First-principles data

* clean (100) facet of MgO, ordered monolayer of the phosphonic acid C10H6F17O3P (R-PO(OH)2 → RPO3H* + H*, R = 1H,1H,2H,2H-perfluorodecyl, H* on a surface anion), packing density 2.84 molecules/nm², 1 per supercell: optB88-vdW on rev-vdW-DF2 geometries (remark: not checked against measurements) per-molecule reaction energy ΔEr (from the uncoated surface and gaseous reactant, ΔEr < 0 favorable) -3.20 eV
* single interstitial Zn atom in a-SiBCN:H with 8% H, charge state q = 0, arithmetic mean over cells: r2SCAN (remark: not checked against measurements; the glass is a bond-switching model; the guest binds to a flaw of the glass in some cells) activation barrier for moving 10 Å from the ground-state site 3.26 eV
* zinc-blende GaSb (F-43m), Zn on Ga's site next to interstitial H, in its lowest form at each charge: DD-r²SCAN (remark: not checked against measurements) relaxation volume ΔV_rel of the 0 charge state 10.9 Å3, formation energy sensitivity to equibiaxial tensile strain in the (001) plane for the defect with charge 0, ∂E_form/∂ε -43 meV/%, dE_f/dε for uniaxial stress ∥ [110] (ε > 0 in tension, q = 0, min. over orientations) -25 meV/%, strain derivative of the defect formation energy for uniaxial stress along [110] (tensile strain positive), charge state 0, maximum over defect orientations -17 meV/%
* Ge dangling bond backed by Si_2Ge, with added Cl, in the interface region of SiO₂ on a strain-relaxed Si₀.₅Ge₀.₅(001) substrate, z = 1.4 Å into Si₀.₅Ge₀.₅, with z = 0 at interface 1: r2SCAN (remark: one site in one model; shallow levels aren't counted; a lower structure may be missing) stable charge from the valence band maximum to the conduction band minimum of Si₀.₅Ge₀.₅ 0.00 e